Simulation summary

crystal  symmetry  case  theory  remark  result
aqueous-phase oxidation of Ga(OH)2(H2O)-PH2 (a model cluster for GaP) with Cl2 at the Ga-P bond  -  3 further explicit waters, etchant at 1 mol/L, multistep oxidation  PBE0-D3(BJ)/SMD//B3LYP-D4  this method missed its lab check; no saddle was found, so a constrained structure stands in for it; includes the metal's uptake of water; the metal may hold too few waters  first transition-state Gibbs energy relative to separated reactants for P–Cl formation and Cl–Cl dissociation at 25 °C -4.0 kJ mol⁻¹
polar orthorhombic hafnium dioxide  #29  Y–F defect pair (Y(Hf)–F(O)), charge -1, spin 1/2, on the O site with 3 Hf at a mean 2.10 Å, about C1 symmetry, nucleus: Hf with 7 O at 2.06 to 2.22 Å, 3.38 Å from the atom with the most spin  r²SCAN on HSE06 geometries  this charge is never the stable one; the electron may be partly the host's own  integrated spin magnetization in the atom's Voronoi volume 0.021 electrons
gaseous RuMeF3  -  name: trifluoro(methyl)ruthenium  G0W0@ωB97X-D3(BJ)//ωB97X-D3(BJ)  not checked against measurements; a ground state's spin is unsure  IE of occupied level 7, numbered from the top with degenerate levels merged 13.6 eV; IE of occupied level 8, numbered from the top with degenerate levels merged 14.2 eV; IE of occupied level 9, numbered from the top with degenerate levels merged 14.3 eV; IE of occupied level 10, numbered from the top with degenerate levels merged 14.3 eV; IE of occupied level 11, numbered from the top with degenerate levels merged 14.7 eV; IE of occupied level 12, numbered from the top with degenerate levels merged 15.0 eV
yttrium in place of an ruthenium atom in amorphous Ru50Ti50  -  mean over sites  r²SCAN  not checked against measurements; a learned potential made the glass  substitutional energy with respect to bulk yttrium and bulk ruthenium 1.68 eV
W (wolfram)  #223  interstitial Be diffusion  r²SCAN  this method missed its lab check  height of the highest saddle point above the substitutional configuration of the diffusing atom 2.97 eV
bare diamond(001)-2×1  -  neutral Si atom on C's site, 1.01 nm² cell  ωB97M-V//r²SCAN+rVV10  r2SCAN+rVV10 missed its lab check; its electronic state is in doubt  second-layer (first subsurface layer) segregation energy, referenced to the ninth layer, negative if favourable -2.46 eV; E_seg, 9th → 3rd layer, between dimer rows (negative if favorable) -2.15 eV; E_seg(9→4), inter-row site, negative = favourable -1.53 eV; E_seg, 9th → 6th layer (negative if favorable) -0.07 eV
6-atom Mn cluster supported on H-covered Ru(0001) (one full layer of H, all in fcc hollows)  -  lowest form found, unreacted with the surface  r²SCAN+rVV10  this method missed its lab check; a larger cell may hold a lower, longer shape; rests on an intact structure that is metastable against reacting with the surface  energy gain per atom on clustering of isolated adatoms (positive if clustering is favourable) 0.40 eV; ΔE for detaching one adatom to infinite separation on the surface 0.45 eV; energy released per atom on forming the adsorbed cluster from free gas-phase atoms (positive if exothermic) 3.02 eV; E_4 + E_2 − EN (adsorbed clusters, N the total number of atoms) 0.73 eV; E_3 + E_3 − EN (adsorbed clusters, N the total number of atoms) 0.55 eV
bare Ge(100), with buckled dimers (p(2×2))  -  C atom (bonded to 3 H and Ga; one of 3 alike) of intact adsorbed GaMe3, coverage 0.78 per nm²  PBEsol ΔSCF on r²SCAN+rVV10 geometries  not checked against measurements; at best metastable, as a reacted form is lower  shift in carbon 1s binding energy from that of carbon bonded to 3 H and Ga in trimethylgallium vapour -2.20 eV